Calculated properties

At the optB88-vdW//rev-vdW-DF2 level, COOH on Rh(111) with 2.5 Me-amd nm⁻² preadsorbed (1.57 nm² cell, Me-amd: N,N'-dimethylacetamidinate) (remark: the same calculation in rev-vdW-DF2 missed its lab check on clean surfaces) shows a formation energy (gas-phase references: H2O, CH4, H2) of 0.75 eV.
At the r2SCAN+rVV10 level, a freestanding (100)-oriented film of rocksalt MgO (Fm-3m, 7 cation layers thick) (3x3 cell, bare film, Be-doped at 1 Mg sites, cell area 79 Å², dopants at the surface cation sites) (remark: this method missed its lab check) shows a Be dopant segregation energy referenced to the mid-film position, negative for favorable segregation of -0.229 eV per Be.
According to G0W0@ωB97X-D3(BJ)//ωB97X-D3(BJ), gaseous Si(NH2) (name: amidosilicon) (remark: not checked against measurements) has a binding energy of occupied level 1 counted down from the HOMO, degenerate levels counted once of 7.0 eV, a binding energy of occupied level 2 counted down from the HOMO, degenerate levels counted once of 10.5 eV, a binding energy of occupied level 3 counted down from the HOMO, degenerate levels counted once of 11.1 eV, a binding energy of occupied level 4 counted down from the HOMO, degenerate levels counted once of 11.3 eV, a binding energy of occupied level 5 counted down from the HOMO, degenerate levels counted once of 17.0 eV and a binding energy of occupied level 6 counted down from the HOMO, degenerate levels counted once of 17.3 eV.
According to LAK on r2SCAN geometries, an O atom (bonded to 1 Ga and 2 Zn; 3.62 Å from the defect) at an O vacancy holding one H (charge +1; as H on metal; the missing O was bonded to 3 Ga; nearest metals Ga at 1.9 Å, Ga at 2.4 Å, Ga at 2.8 Å, Zn at 2.9 Å and Zn at 3.4 Å) in Ga-Zn-O in the amorphous phase (Ga:Zn at. ratio 1:1) (remark: such values missed their lab check; a learned potential made the glass) has a ¹⁷O NMR quadrupolar coupling parameter C_Q of -4.04 MHz.
At the harmonic transition-state theory on rev-vdW-DF2 level, the reaction HCOOH* → HCOO* + H* on Mo(321) precovered with 6.3 Br per nm² (1.11 nm² cell) (remark: this method missed its lab check on clean surfaces' barriers) shows a lg(k_fwd/s⁻¹) at 200 °C of 11.3, a lg(k_fwd/s⁻¹) at 300 °C of 11.8, a lg(k_fwd/s⁻¹) at 400 °C of 12.1 and a log10 of the site-normalized backward rate constant in s⁻¹ at unit coverages, 300 °C of 1.6.
At the DD-r2SCAN level, a missing La atom in rhombohedral perovskite AlLaO3 (spin-polarized, total moment 1 μB at charge state -2 and 0 μB at charge state -3) (remark: from an extrapolated curve; such barriers missed their lab check, and real ones can be far lower) shows a classical hole trapping barrier from configuration-coordinate potential energy curves, defect charge -3 before capture of 0.01 eV and a Marcus barrier for valence-band hole capture by the -3 charge state of 0.00 eV.
According to RPA on r2SCAN's orbitals, Ag interstitial in hydrogenated amorphous silicon nitride (a-SiN:H, 20 at.% H) (charge state q = +1, arithmetic mean over cells) (remark: not checked against measurements; the glass is a bond-switching model; the guest binds to a flaw of the glass in some cells; from 1 of 4 cells) has a correction to the r2SCAN barrier for migrating 10 Å from the lowest-energy site of 0.10 eV.
At the DFT-HSE06 level, a Si atom (bonded to 4 Si at 2.33 to 2.35 Å; 2.6 Å from the defect's centre; 6.4 Å into the Si from the other interface) at interstitial H (charge -1; 8.9 Å into the Si from the interface) in a stack of SiO2-covered Si(001) (remark: one small model of the interface) shows an IAO partial charge on Si in the ground state of -0.01 e.
According to DFT-HSE06, C at the O position neighboring Cl at the O position in monoclinic ZrO2 (charge -2, spin 1/2, on the O site with 4 Zr at a mean 2.21 Å and the O site with 3 Zr at a mean 2.09 Å, about C1 symmetry, nucleus: Zr with 7 O at 2.06 to 2.28 Å, 3.11 Å from the atom with the most spin) (remark: hardly checked against measurements for such a metal; much of the isotropic part may be the PAW potential's error; the isotropic part is numerically unsure by about 3 MHz; the orbital term is left out, and may be large; the isotropic part lacks core polarization) has an isotropic ⁹¹Zr HFCC of 30.2 MHz.
At the r2SCAN+rVV10 on rev-vdW-DF2 geometries level, an ordered monolayer of the thiol C2H6S (R-SH → RS* + ½ H2, R = ethyl) on (111) face of bare iridium (Γ = 4.49 molecules nm⁻², 2/cell) (remark: this kind of calculation missed its lab check; such changes were mostly too negative) shows a work-function modification Δϕ due to the coating of -2.10 eV.
At the RPBE ΔSCF on r2SCAN+rVV10 geometries level, an O atom (bonded to H and C, and to Co of the surface) of intact adsorbed CF3COOH on bare Co(0001) (coverage 1.19 per nm²) (remark: not checked against measurements) shows an O 1s BE shift (adsorbate-free surface WF added, ref. O bound to H and C in CF3COOH gas) of -3.35 eV.
At the transition-state theory on r2SCAN+rVV10 level, the reaction O-La(iPrCp)2* + O3 → O-La(iPrCp)(iPrCpO3)* (oxidant's insertion; following O-H* + La(iPrCp)3 → O-La(iPrCp)2* + iPrCpH; the grafted La is bonded to two O and two OH of the surface) on OH-terminated α-cristobalite SiO2(101), 4.9 single SiOH/nm² (surface cell area 1.63 nm²) (remark: not checked against measurements; a barrierless path may exist; a higher saddle may lie on the way; an electron probably moves on adsorption; one determinant describes ozone poorly; the reference surface relaxed to a lower form; the surface has already gained unpaired spins) shows a log k (base 10, s⁻¹) referenced to the adsorbed state, T = 100 °C of -0.1, a log k (base 10, s⁻¹) referenced to the adsorbed state, T = 200 °C of 2.4, a log k (base 10, s⁻¹) referenced to the adsorbed state, T = 300 °C of 4.1 and a log k (base 10, s⁻¹) referenced to the adsorbed state, T = 400 °C of 5.3.
At the r2SCAN with a full core hole level, an O atom (neighbours Ga at 1.82 Å (which has 4 O), In at 2.13 Å (6 O), In at 2.19 Å (6 O); 3.36 Å from the defect) at an O vacancy (charge +2; the missing O was bonded to 1 In and 2 Ga; nearest metals In at 2.3 Å, Ga at 2.3 Å, Ga at 2.4 Å, In at 2.9 Å and In at 3.4 Å) in non-crystalline In–Ga–Zn oxide with [In]:[Ga]:[Zn] = 3:2:1 (spectrum broadened by 1 eV, photon energies calibrated using the experimental ZnO peak) (remark: such values missed their lab check; a learned potential made the glass; includes a lasting rearrangement of the glass) shows a 5th peak energy in O K-XANES (of 5 peaks) of 544.5 eV.
According to binary-encounter-Bethe (BEB) theory on G0W0 levels//ωB97X-D3(BJ), gaseous SiH2ClBr (name: bromochlorosilane) (remark: not checked against measurements) has an energy of the electron-impact ionisation cross-section maximum of 64 eV.
According to DFT-r2SCAN, Al at the La position neighboring Si at the La position in hexagonal La2O3 (space group No. 164) (q = -1) (remark: such values missed their lab check) has a defect-induced change in the 1s binding energy of one oxygen atom 3.7 Å from the center of the defect (initial-state model, relative to the perfect crystal) of -0.36 eV, an initial-state O 1s core-level binding-energy shift relative to the perfect crystal (single atom 4.1 Å from the defect center, lower value of the 2 inequivalent sites at that distance) of 0.02 eV, an initial-state ΔE_B(O 1s) w.r.t. perfect crystal (one atom at r = 4.1 Å from defect center, higher-valued of 2 site types at this r) of 0.64 eV, a defect-induced change in the 1s binding energy of one oxygen atom 4.2 Å from the center of the defect (initial-state model, relative to the perfect crystal) of -0.46 eV and a defect-induced change in the 1s binding energy of one oxygen atom 5.1 Å from the center of the defect (initial-state model, relative to the perfect crystal) of -0.38 eV.
According to r2SCAN ΔSCF on r2SCAN+rVV10 geometries, an O atom (in O2; bonded to O, and to 2 Pd of the surface) of reacted O3 (split into O2 (on Pd) and O (on Pd)) on clean (111) surface of palladium (θ = 0.95 nm⁻²) (remark: not checked against measurements; other products may be lower) has a core-level O 1s binding-energy shift (relative to O bonded to 2 O in gaseous O3, after adding the adsorbate-free surface's work function) of -10.99 eV, an initial-state part of the O 1s shift (relative to O bonded to 2 O in gaseous O3, after adding the adsorbate-free surface's work function) of -4.90 eV and a final-state (screening) part of the O 1s shift (relative to O bonded to 2 O in gaseous O3, after adding the adsorbate-free surface's work function) of -6.09 eV.
At the RPBE//rev-vdW-DF2 level, the HfSi(210) surface reaction SiClI* → SiI* + Cl* (Si-terminated slab, cell edges b < c < a) shows an activation energy from the adsorbed reactant of 0.12 eV.
According to r2SCAN ΔSCF, Cu at the Si position in sinoite (Si2N2O) (charge -3, atom: N with 2 Si at 1.62 to 1.63 Å and 1 Cu at 1.95 Å, 2.0 Å from the defect) (remark: such values missed their lab check) has a change in nitrogen 1s binding energy from its perfect-crystal value of -3.85 eV, a N 1s BE shift due to initial-state effects, relative to the perfect lattice of -3.66 eV and a final-state contribution to the N 1s core-level shift relative to the perfect crystal of -0.19 eV.
According to harmonic transition-state theory on optB88-vdW//rev-vdW-DF2, the Langmuir–Hinshelwood step CH3OH* + O* → CH3O* + OH* on the (0001) surface of Ru precovered with 5.9 O per nm² (1.02 nm² surface supercell) (remark: the same calculation in rev-vdW-DF2 missed its lab check on clean surfaces' barriers) has a 200 °C forward rate constant per site at unit coverages, log10(k/s⁻¹) of 10.0, a 300 °C forward rate constant per site at unit coverages, log10(k/s⁻¹) of 10.5, a 400 °C forward rate constant per site at unit coverages, log10(k/s⁻¹) of 10.8 and a log10 of the site-normalized backward rate constant in s⁻¹ at unit coverages, 300 °C of 12.7.
According to DFT-r2SCAN, interstitial H near the interface of HfO2/SiO2 on Si(001) (a-HfO2, 1.3 Å from interface 3 = 2nd SiO2/HfO2 interface, bonds to 1 O (charge +1) or 2 Hf (charge -1)) (remark: one site in one model; includes a wider rearrangement of the stack; not converged with the cell's size; the same calculation in HSE06 missed its lab check) has a defect level (+1/-1) above E_V of silicon of 0.12 eV.
According to PBEsol on r2SCAN geometries, Au-for-W substitution in amorphous Ta40W35Si25 (unweighted average over sites) (remark: not checked against measurements; a learned potential made the glass; only 1 site gave a value; sites were chosen for an easy hop of the host's atom) has an E_bind to an adjacent W vacancy (> 0 for attraction) of 0.28 eV, an energy barrier for hopping into an adjacent W vacancy of 2.23 eV and a vacancy-hop activation energy relative to W self-diffusion (migration barrier difference minus binding energy) of -0.78 eV.
According to r2SCAN+rVV10, polar orthorhombic (Pca21) HfO2 with Sr on 3.12% of the cation sites and Mo on 3.12% of the cation sites (stress-free, one Hf30SrMoO64 SQS, most favourable unconstrained ferroelectric reversal path identified in a cell of 32 f.u.) has a V_TS per cation of 33.50 Å³ and a theoretical bandgap energy (at the transition state) of 2.6 eV.
According to HSE06 on r2SCAN geometries, an O atom (bonded to 2 In and 2 Ga; 3.20 Å from the defect) at an O vacancy holding two H (charge +2; as one H on metal and a hydroxyl; the missing O was bonded to 4 In; nearest metals In at 2.1 Å, In at 2.3 Å, In at 2.5 Å, In at 2.6 Å and Ga at 3.3 Å) in non-crystalline In–Ga–Zn oxide with [In]:[Ga]:[Zn] = 4:1:1 (remark: such values missed their lab check; a learned potential made the glass) has a ¹⁷O NMR quadrupolar coupling parameter C_Q of 4.86 MHz.
According to HISS, Be on Ga's site next to a vacancy of As in zinc-blende GaAs (space group F-43m) (net spin 1 μB at charge +1 and 0 μB at charge 0, in a metastable form at charge +1 and 0) (remark: one charge is never the lowest (negative U); from an extrapolated curve; such values missed their lab check) has a relaxation energy in charge state +1, from the equilibrium geometry of charge state 0 of 0.88 eV.
According to HSE06 on r2SCAN geometries, an O atom (bonded to 4 In at 2.18 to 2.30 Å) in In-Zn-O in the amorphous phase (In:Zn at. ratio 5:1) (quenched sample no. 6, free of defects) (remark: such values missed their lab check; a learned potential made the glass) has a ¹⁷O NMR quadrupolar coupling parameter C_Q of 1.87 MHz.
At the DFT-r2SCAN level, N on Te's site at the Cd core of the 30° Shockley partial in cubic CdTe (space group No. 216) (Burgers vector 1/6⟨112⟩, line along ⟨110⟩, glide plane (111), core structure: glide set, unreconstructed, one defect per 18.5 Å of line) shows a shortest interatomic distance from N in the bulk crystal (charge state -1) of 2.19 Å and a Löwdin charge of N in the bulk, charge state -1 of -1.52 e.
At the DFT-HSE06 level, Sr on Ge's site in α-quartz GeO2 (space group P3121) (remark: this charge state isn't settled) shows a Sr–O nearest-neighbour bond length for charge -2 of 2.30 Å and a Sr displacement from the ideal lattice site, charge state -2 of 0.28 Å.
According to DFT-r2SCAN, a Zn atom (neighbours O at 1.92, 1.95 and 2.00 Å; H at 1.63 Å; nearest metal Zn at 2.64 Å; 1.63 Å from the defect) at interstitial H (charge -1; as H on metal; nearest metals Zn at 1.6 Å, Zn at 1.7 Å, Zn at 2.9 Å, Zn at 3.2 Å and Zn at 3.2 Å) in In-Zn-O in the amorphous phase (In:Zn at. ratio 1:5) (remark: such values missed their lab check; a learned potential made the glass; usually not the lowest form at this charge; includes a lasting rearrangement of the glass) has a ⁶⁷Zn C_Q of 12.9 MHz and an electric field gradient asymmetry parameter of 0.78.
According to HSE06-D3(BJ)//r2SCAN+rVV10, the reaction Zn(hfac)* + F* → Zn vacancy + ZnF(hfac)(g) at a top Zn atom (originally bonded to 5 F) on (101) ZnF2 (surface unit cell of 1.32 nm²) (remark: not checked against measurements) has an etch product desorption energy of 3.47 eV.
At the DFT-r2SCAN level, an O atom (bonded to 2 In and 2 Zn; 2.78 Å from the defect) at an O vacancy holding one H (charge -1; as H on metal; the missing O was bonded to 1 In, 1 Ga and 2 Zn; nearest metals Zn at 1.6 Å, Ga at 1.7 Å, Zn at 2.0 Å, In at 2.6 Å and Zn at 3.2 Å) in non-crystalline In–Ga–Zn oxide with [In]:[Ga]:[Zn] = 4:2:3 (remark: not checked against measurements; a learned potential made the glass; it may ionize in a larger cell; metals trap two of the electrons, and in HSE06 such forms are almost never as stable as charge +1; without the cell's charged background, about 0.2 eV higher per unit of positive charge; with the core hole its sign may differ) shows an initial-state oxygen 1s core-electron binding energy minus its mean value in the film without defects of 0.29 eV and an initial-state contribution to the O 1s binding energy shift, referenced to the same atom with no defect present of 0.03 eV.
At the DFT-HSE06 level, C at the Al position in tetragonal Al2SbAs (space group No. 115) (ordered alloy) (remark: this method missed its lab check on levels) shows a PL FWHM (300 K, hole capture, initial charge 0) of 0.23 eV.
At the optB88-vdW on rev-vdW-DF2 geometries level, an ordered monolayer of the sulfonic acid C10H5F17O3S (R-SO3H → RSO3* + H*, R = 1H,1H,2H,2H-perfluorodecyl, H* on a surface anion) on clean rutile TiO2(110) (Γ = 2.61 molecules nm⁻², 1/cell) (remark: this kind of calculation missed its lab check; sensitive to the slab's thickness; such changes were mostly too negative) shows a Φ_coated − Φ_uncoated (step in E_vac at zero band bending) of -0.14 eV.